Relaxed structures from a DFT study of S on P's site at the P core of the 30° Shockley partial in GaP (F-43m)

They can include metastable forms and reference structures, such as a clean host or a free molecule. Learned potentials proposed many of the starting structures, and made any amorphous part.

The defect in the dipole's cell (Ga288P287S, charge -2, net moment 1 μB), relaxed in r2SCAN:
576
Lattice="20.6184 -18.908 0.9328 19.5518 18.908 -0.8187 0 0 15.4207" pbc="T T T"
P 12.016 9.043 -0.35
Ga 27.63 9.859 -0.267
P 16.53 5.892 -0.182
Ga 25.444 6.687 -0.194
P 18.743 9.035 -0.157
P 25.419 9.044 -0.195
Ga 14.26 9.822 -0.227
P 14.287 12.189 -0.199
Ga 23.287 3.537 -0.095
P 23.227 5.895 -0.145
Ga 18.761 6.674 -0.147
Ga 20.972 9.822 -0.147
P 20.982 12.183 -0.111
Ga 16.53 12.969 -0.123
Ga 23.209 12.975 -0.132
P 23.244 15.334 -0.059
Ga 14.514 0.383 0.043
P 16.591 15.33 -0.038
Ga 18.833 16.132 -0.008
P 12.314 -0.42 0.087
Ga 25.827 -2.745 0.225
Ga 12.447 -2.775 0.257
P 30.427 -3.447 0.386
Ga 10.289 -5.922 0.47
Ga 30.409 -5.835 0.476
P 10.259 -3.573 0.495
P 8.072 -6.707 0.588
Ga 5.918 -2.78 0.724
Ga 32.695 -2.701 0.827
P 6.063 -0.418 0.888
Ga 3.87 0.4 0.931
P 39.619 -0.408 1.074
Ga 37.426 0.397 1.127
P 32.867 -0.355 1.232
P 4.076 2.765 1.16
Ga 6.345 3.528 1.238
P 6.391 5.901 1.315
Ga 33.165 3.604 1.444
P 33.203 5.952 1.48
Ga 8.645 6.66 1.488
P 10.958 2.692 1.609
P 30.952 2.889 1.61
Ga 28.76 6.74 1.612
P 28.746 9.083 1.636
Ga 10.895 9.859 1.552
Ga 13.191 3.508 1.725
P 13.156 5.881 1.651
P 26.561 5.907 1.724
Ga 15.393 6.671 1.732
P 15.386 9.037 1.713
Ga 24.305 9.823 1.744
P 17.724 2.747 1.827
P 24.406 2.75 1.836
Ga 19.944 3.531 1.841
Ga 26.614 3.546 1.775
P 19.886 5.89 1.788
Ga 22.109 6.676 1.782
P 22.083 9.034 1.776
Ga 17.622 9.82 1.768
P 17.641 12.183 1.805
P 24.304 12.177 1.781
Ga 19.875 12.973 1.826
P 28.887 -0.389 1.88
Ga 24.534 0.391 1.932
P 19.926 15.334 1.908
Ga 22.159 16.139 1.894
P 15.658 -0.402 1.977
P 22.324 -0.402 1.965
Ga 11.117 0.341 1.978
Ga 17.858 0.389 1.954
P 18.008 -16.141 2.125
Ga 20.234 -15.344 2.096
P 20.235 -3.543 2.099
Ga 15.766 -2.759 2.11
Ga 22.456 -2.759 2.103
P 20.297 -12.982 2.167
Ga 15.866 -12.18 2.223
Ga 22.531 -12.196 2.179
P 15.87 -9.825 2.243
P 22.552 -9.833 2.202
Ga 24.789 -9.053 2.246
Ga 18.09 -9.042 2.201
P 18.069 -6.685 2.181
P 24.78 -6.688 2.217
Ga 13.612 -5.91 2.245
Ga 20.291 -5.901 2.167
P 13.565 -3.558 2.185
P 26.974 -3.535 2.194
Ga 29.205 -2.708 2.236
Ga 30.939 0.631 2.241
Ga 27.016 -5.897 2.285
P 29.281 -9.863 2.383
Ga 11.42 -9.059 2.353
P 11.405 -6.715 2.371
P 31.534 -6.666 2.439
Ga 6.969 -5.938 2.543
Ga 9.174 -2.77 2.474
P 6.981 -3.599 2.617
Ga 33.787 -5.911 2.651
P 33.839 -3.548 2.737
Ga 36.105 -2.778 2.831
P 2.748 -0.399 2.849
Ga 7.203 0.383 2.832
Ga 0.548 0.401 2.907
P 9.269 -0.538 3.003
P 36.331 -0.419 3.037
Ga 34.142 0.362 3.132
P 7.464 2.736 3.172
P 34.248 2.752 3.329
P 9.768 5.841 3.446
Ga 32.097 6.734 3.423
Ga 9.757 3.443 3.468
Ga 29.886 3.702 3.548
P 29.859 6.025 3.541
P 12.016 9.044 3.506
Ga 12.007 6.659 3.552
Ga 14.257 9.826 3.629
Ga 27.634 9.839 3.587
P 14.361 2.73 3.684
P 27.727 2.761 3.696
Ga 16.582 3.529 3.735
P 16.531 5.891 3.674
P 23.229 5.892 3.708
Ga 18.76 6.673 3.708
Ga 25.446 6.686 3.659
P 18.743 9.034 3.698
P 25.418 9.04 3.66
Ga 20.971 9.822 3.708
P 14.281 12.196 3.658
P 20.981 12.182 3.744
Ga 16.525 12.972 3.735
Ga 23.207 12.976 3.723
Ga 27.801 0.378 3.823
P 21.073 2.745 3.779
Ga 23.286 3.533 3.758
P 16.58 15.334 3.826
P 23.245 15.334 3.799
Ga 18.823 16.134 3.849
P 12.37 -0.423 3.911
P 18.994 -0.399 3.891
P 25.607 -0.403 3.898
Ga 14.547 0.369 3.906
Ga 21.2 0.387 3.88
P 21.336 -16.138 4.014
Ga 23.581 -15.348 4.029
P 16.895 -3.545 4.04
Ga 19.106 -2.756 4.013
Ga 16.904 -15.348 4.069
P 16.964 -12.984 4.134
P 23.645 -12.982 4.105
Ga 19.187 -12.195 4.102
P 19.202 -9.833 4.126
Ga 21.43 -9.049 4.126
P 21.414 -6.688 4.103
Ga 16.949 -5.901 4.107
Ga 23.644 -5.907 4.129
P 23.589 -3.548 4.054
Ga 12.446 -2.773 4.118
Ga 25.817 -2.754 4.088
Ga 25.893 -12.209 4.171
P 25.918 -9.836 4.186
Ga 14.757 -9.043 4.18
P 14.736 -6.691 4.164
P 28.172 -6.667 4.238
P 30.44 -3.444 4.236
P 12.543 -9.833 4.261
Ga 28.163 -9.049 4.287
Ga 10.307 -5.967 4.336
Ga 30.413 -5.834 4.33
P 10.281 -3.645 4.344
P 8.078 -6.727 4.444
Ga 5.917 -2.762 4.573
Ga 32.73 -2.733 4.67
P 6.027 -0.397 4.728
Ga 31.005 0.628 4.723
Ga 3.852 0.403 4.802
P 39.591 -0.404 4.935
Ga 37.389 0.397 5.003
P 4.07 2.768 5.021
P 33.052 -0.412 5.077
Ga 6.341 3.534 5.094
P 6.388 5.904 5.178
Ga 33.185 3.611 5.276
P 33.209 5.956 5.33
Ga 8.645 6.656 5.342
P 10.948 2.672 5.45
P 30.987 2.872 5.426
Ga 10.894 9.859 5.407
P 13.153 5.872 5.503
Ga 28.755 6.741 5.495
P 28.746 9.08 5.504
Ga 13.182 3.494 5.571
Ga 26.605 3.547 5.612
P 19.887 5.89 5.642
P 26.556 5.907 5.581
Ga 15.389 6.666 5.585
Ga 22.11 6.674 5.636
P 15.384 9.033 5.566
P 22.082 9.031 5.631
Ga 17.62 9.816 5.622
Ga 24.304 9.818 5.598
P 24.299 12.17 5.635
P 29.061 -0.339 5.726
P 17.729 2.747 5.681
P 24.398 2.749 5.692
Ga 19.947 3.531 5.696
P 17.64 12.178 5.658
Ga 19.872 12.97 5.68
Ga 22.151 16.137 5.745
P 15.696 -0.406 5.834
P 22.302 -0.405 5.832
Ga 11.133 0.311 5.785
Ga 17.884 0.389 5.811
Ga 24.502 0.389 5.81
P 19.921 15.33 5.759
P 17.998 -16.141 5.983
Ga 20.228 -15.345 5.952
P 20.295 -12.981 6.023
Ga 22.53 -12.195 6.034
P 18.068 -6.684 6.038
Ga 20.288 -5.902 6.023
P 13.581 -3.567 6.034
P 20.23 -3.544 5.956
P 26.995 -3.517 6.047
Ga 15.777 -2.762 5.964
Ga 22.451 -2.761 5.961
Ga 15.87 -12.177 6.075
P 15.871 -9.823 6.099
P 22.553 -9.83 6.057
Ga 18.09 -9.041 6.057
Ga 24.791 -9.049 6.102
P 24.786 -6.682 6.071
Ga 13.62 -5.918 6.1
Ga 27.025 -5.885 6.139
Ga 29.233 -2.676 6.085
P 29.281 -9.865 6.24
Ga 11.431 -9.091 6.212
P 11.428 -6.761 6.225
P 31.531 -6.665 6.296
Ga 9.194 -2.866 6.306
Ga 6.964 -5.946 6.389
Ga 33.782 -5.909 6.515
P 6.972 -3.608 6.465
P 33.826 -3.545 6.614
Ga 36.089 -2.765 6.696
P 2.72 -0.402 6.702
Ga 7.137 0.361 6.692
P 9.232 -0.597 6.778
Ga 0.538 0.403 6.756
P 36.266 -0.401 6.925
Ga 34.057 0.423 7.048
P 7.466 2.715 7.025
P 34.234 2.789 7.195
Ga 9.763 3.427 7.315
P 9.769 5.829 7.3
Ga 32.096 6.714 7.283
Ga 29.892 3.594 7.385
P 29.875 5.949 7.389
Ga 12.006 6.656 7.402
P 12.015 9.04 7.359
Ga 27.627 9.846 7.441
P 14.363 2.73 7.534
P 27.708 2.774 7.542
P 16.531 5.892 7.527
Ga 25.442 6.68 7.516
P 25.416 9.035 7.515
Ga 14.258 9.82 7.482
P 14.285 12.188 7.511
Ga 27.875 0.422 7.618
P 21.073 2.745 7.637
Ga 16.583 3.529 7.586
Ga 23.287 3.534 7.615
P 23.225 5.892 7.565
Ga 18.761 6.673 7.563
P 18.742 9.034 7.553
Ga 20.97 9.821 7.562
P 20.977 12.18 7.599
Ga 16.527 12.969 7.587
Ga 23.202 12.974 7.575
P 12.394 -0.428 7.746
P 25.662 -0.392 7.726
Ga 14.563 0.37 7.739
Ga 21.191 0.386 7.748
P 16.587 15.329 7.673
P 23.236 15.332 7.65
Ga 18.828 16.132 7.702
P 18.989 -0.4 7.762
P 21.332 -16.136 7.869
Ga 16.903 -15.343 7.93
Ga 23.577 -15.343 7.883
P 16.895 -3.548 7.901
P 23.595 -3.542 7.907
Ga 19.105 -2.758 7.873
Ga 25.825 -2.745 7.935
P 16.962 -12.979 7.992
P 23.643 -12.979 7.962
Ga 19.186 -12.193 7.959
Ga 25.891 -12.208 8.03
P 19.203 -9.831 7.982
P 25.917 -9.836 8.043
Ga 14.754 -9.05 8.038
Ga 21.431 -9.047 7.981
P 14.735 -6.697 8.024
P 21.416 -6.685 7.958
Ga 16.948 -5.904 7.967
Ga 23.647 -5.903 7.983
Ga 12.461 -2.78 7.959
P 12.541 -9.849 8.129
Ga 28.161 -9.05 8.142
P 28.169 -6.668 8.094
P 30.427 -3.447 8.096
Ga 10.32 -6.015 8.169
Ga 30.409 -5.835 8.187
P 10.316 -3.707 8.171
P 8.076 -6.725 8.294
Ga 5.903 -2.76 8.419
Ga 32.696 -2.7 8.537
P 5.977 -0.396 8.604
Ga 3.812 0.403 8.652
P 39.61 -0.408 8.787
Ga 37.42 0.397 8.838
P 32.87 -0.354 8.942
P 4.064 2.766 8.874
Ga 6.343 3.517 8.944
P 6.389 5.893 9.033
Ga 33.166 3.604 9.158
P 33.203 5.952 9.198
Ga 8.644 6.651 9.193
P 10.974 2.682 9.311
P 30.953 2.889 9.322
Ga 28.76 6.735 9.324
P 28.747 9.077 9.346
Ga 10.894 9.856 9.261
Ga 13.197 3.512 9.421
P 13.159 5.883 9.356
P 26.56 5.905 9.436
Ga 15.394 6.671 9.439
P 15.386 9.037 9.423
P 9.131 -0.597 9.549
P 17.724 2.746 9.536
P 24.405 2.749 9.547
Ga 26.614 3.544 9.487
P 19.885 5.89 9.498
Ga 22.108 6.674 9.492
P 22.082 9.032 9.486
Ga 17.622 9.82 9.478
Ga 24.303 9.819 9.451
P 17.639 12.182 9.516
P 24.3 12.172 9.486
Ga 19.871 12.972 9.536
P 28.888 -0.389 9.591
Ga 11.235 0.333 9.642
Ga 24.533 0.39 9.646
Ga 19.944 3.531 9.551
P 19.92 15.332 9.618
Ga 22.15 16.136 9.599
P 15.669 -0.404 9.696
P 22.324 -0.402 9.682
Ga 17.865 0.389 9.675
P 18.004 -16.141 9.836
Ga 20.23 -15.343 9.807
P 20.235 -3.543 9.813
Ga 15.775 -2.761 9.823
Ga 22.456 -2.759 9.815
P 20.295 -12.981 9.878
Ga 15.866 -12.18 9.935
Ga 22.529 -12.195 9.89
P 22.551 -9.832 9.913
Ga 18.09 -9.042 9.914
P 18.069 -6.685 9.896
P 24.779 -6.688 9.928
Ga 20.291 -5.901 9.88
P 13.576 -3.564 9.891
P 26.973 -3.534 9.904
Ga 29.205 -2.708 9.947
P 15.87 -9.825 9.958
Ga 24.788 -9.052 9.958
Ga 13.618 -5.917 9.957
Ga 27.015 -5.897 9.995
Ga 30.941 0.63 9.952
P 29.281 -9.869 10.093
Ga 11.428 -9.083 10.076
P 11.42 -6.746 10.093
P 31.533 -6.668 10.149
Ga 9.187 -2.846 10.064
Ga 6.964 -5.945 10.238
P 6.975 -3.605 10.306
Ga 33.786 -5.912 10.361
P 33.838 -3.549 10.448
Ga 36.104 -2.779 10.543
Ga 7.246 0.351 10.525
P 2.717 -0.402 10.571
Ga 0.528 0.402 10.629
P 36.332 -0.42 10.751
Ga 34.142 0.361 10.845
P 7.488 2.71 10.879
P 34.248 2.751 11.042
Ga 32.097 6.736 11.144
Ga 9.77 3.438 11.162
P 9.773 5.835 11.155
P 12.016 9.043 11.215
Ga 29.887 3.703 11.26
P 29.859 6.026 11.254
Ga 12.01 6.659 11.257
Ga 14.258 9.826 11.339
Ga 27.635 9.841 11.294
P 14.357 2.738 11.39
P 27.728 2.762 11.407
Ga 16.584 3.529 11.444
P 16.53 5.891 11.383
P 23.229 5.893 11.419
Ga 18.76 6.673 11.418
Ga 25.447 6.687 11.369
P 18.743 9.034 11.408
P 25.419 9.042 11.369
Ga 20.971 9.821 11.417
P 14.281 12.195 11.369
Ga 16.525 12.972 11.446
Ga 23.207 12.974 11.428
Ga 27.803 0.378 11.534
P 21.072 2.745 11.49
Ga 23.285 3.533 11.469
P 20.981 12.182 11.453
P 16.58 15.333 11.538
P 23.244 15.334 11.502
P 12.329 -0.43 11.621
P 18.989 -0.399 11.614
P 25.608 -0.402 11.61
Ga 14.525 0.381 11.597
Ga 21.197 0.387 11.597
Ga 18.823 16.133 11.562
P 21.331 -16.137 11.726
Ga 23.577 -15.344 11.737
Ga 19.106 -2.756 11.728
Ga 16.903 -15.349 11.781
P 16.964 -12.984 11.847
P 23.643 -12.98 11.818
Ga 19.186 -12.195 11.814
P 19.202 -9.833 11.838
Ga 21.43 -9.049 11.837
P 21.414 -6.688 11.815
Ga 16.949 -5.9 11.823
Ga 23.644 -5.907 11.84
P 16.894 -3.544 11.758
P 23.59 -3.548 11.765
Ga 12.457 -2.783 11.814
Ga 25.818 -2.753 11.799
Ga 25.892 -12.212 11.883
P 25.918 -9.838 11.897
Ga 14.757 -9.041 11.895
P 14.735 -6.689 11.882
P 28.172 -6.668 11.948
P 30.44 -3.445 11.947
P 12.542 -9.829 11.992
Ga 28.162 -9.05 11.996
Ga 10.296 -5.948 12.017
Ga 30.413 -5.835 12.04
P 10.27 -3.603 12.001
P 8.074 -6.721 12.145
Ga 5.915 -2.773 12.263
Ga 32.73 -2.734 12.381
P 6.049 -0.407 12.428
Ga 31.006 0.627 12.434
Ga 3.863 0.401 12.492
P 39.588 -0.406 12.659
Ga 37.386 0.396 12.721
P 4.078 2.765 12.725
P 33.052 -0.413 12.789
Ga 6.354 3.52 12.791
P 6.393 5.894 12.886
Ga 33.185 3.609 12.989
P 33.211 5.955 13.045
Ga 8.646 6.656 13.048
P 30.987 2.872 13.138
Ga 10.895 9.858 13.117
P 10.953 2.687 13.175
P 13.153 5.879 13.214
Ga 28.757 6.749 13.206
P 28.744 9.091 13.215
Ga 13.196 3.507 13.284
Ga 26.606 3.551 13.323
P 26.557 5.912 13.291
Ga 15.392 6.667 13.295
Ga 22.11 6.676 13.346
P 15.385 9.034 13.276
P 22.085 9.035 13.341
Ga 17.622 9.817 13.333
Ga 24.307 9.823 13.308
P 24.303 12.178 13.343
P 29.063 -0.339 13.437
P 17.724 2.747 13.393
P 24.4 2.751 13.402
Ga 19.946 3.53 13.407
P 19.887 5.89 13.353
P 17.643 12.179 13.368
Ga 19.876 12.971 13.39
P 15.647 -0.4 13.548
P 22.305 -0.404 13.543
Ga 11.25 0.364 13.543
Ga 17.854 0.389 13.524
Ga 24.505 0.391 13.521
P 19.929 15.332 13.47
Ga 22.161 16.137 13.453
P 17.998 -16.142 13.695
Ga 20.227 -15.345 13.664
P 20.295 -12.982 13.734
Ga 22.529 -12.195 13.746
Ga 20.29 -5.902 13.735
P 13.565 -3.556 13.75
P 20.232 -3.544 13.668
Ga 15.768 -2.757 13.677
Ga 22.452 -2.76 13.672
S 9.153 -0.588 13.749
Ga 15.871 -12.177 13.787
P 15.872 -9.823 13.812
P 22.553 -9.83 13.768
Ga 18.092 -9.042 13.769
Ga 24.791 -9.048 13.811
P 18.069 -6.685 13.751
P 24.787 -6.682 13.781
Ga 13.611 -5.91 13.812
Ga 27.026 -5.885 13.848
P 26.996 -3.517 13.757
Ga 29.233 -2.676 13.795
P 29.281 -9.866 13.948
Ga 11.418 -9.051 13.929
P 11.4 -6.702 13.942
P 31.531 -6.666 14.006
Ga 9.185 -2.885 13.972
Ga 6.969 -5.945 14.095
Ga 33.782 -5.91 14.226
P 6.967 -3.596 14.167
P 33.827 -3.546 14.325
Ga 36.089 -2.766 14.408
P 2.752 -0.401 14.41
Ga 7.14 0.388 14.394
Ga 0.558 0.401 14.469
P 36.264 -0.402 14.64
P 7.492 2.718 14.735
Ga 34.056 0.421 14.761
P 34.235 2.786 14.905
Ga 9.781 3.451 15.047
P 9.769 5.843 15.011
Ga 32.093 6.725 14.99
Ga 29.892 3.597 15.094
P 29.875 5.953 15.099
Ga 12.01 6.66 15.118
Ga 27.877 0.423 15.328
P 14.356 2.74 15.251
P 21.073 2.746 15.347
P 27.708 2.776 15.252
Ga 16.584 3.53 15.301
P 25.665 -0.391 15.436
P 18.981 -0.4 15.464
Ga 21.187 0.387 15.454
P 21.339 -16.138 15.577
Ga 16.903 -15.344 15.641
Ga 23.584 -15.347 15.59
P 16.889 -3.545 15.61
P 23.597 -3.542 15.617
Ga 19.101 -2.757 15.582
P 16.963 -12.98 15.702
P 23.646 -12.982 15.671
Ga 19.187 -12.194 15.67
Ga 25.892 -12.208 15.735
P 19.205 -9.832 15.692
Ga 14.753 -9.045 15.747
Ga 21.432 -9.047 15.692
P 14.73 -6.692 15.733
P 21.418 -6.686 15.669
Ga 16.945 -5.902 15.675
Ga 23.649 -5.903 15.693
P 12.536 -9.833 15.834
P 25.918 -9.836 15.75
P 28.17 -6.668 15.804
Ga 28.162 -9.049 15.851
